Simulation summary

B1 C2 Lu1 Mg1 (space group R3m); r2SCAN; V/N: 14.8 Å³/atom